Simulation summary

Compound & Symmetry & System & Method & Remark & Electronic density of states near the Fermi level (within about 0.2 eV) [states/eV per atom] \\
\hline
TaNbSe$_5$ & I4mm, No. 107 & - & PBE & - & 0.537 \\
ScBN$_2$ & P4/mmm, No. 123 & - & PBE & doubtful & 0.171 \\
Cu$_6$Ir$_3$Pt & P-6m2, No. 187 & external pressure of 6 GPa & PBEsol & - & 0.917 \\
SnGe$_2$Si$_5$ & P3m1, No. 156 & external pressure of 2 GPa & PBEsol & - & 0.129 \\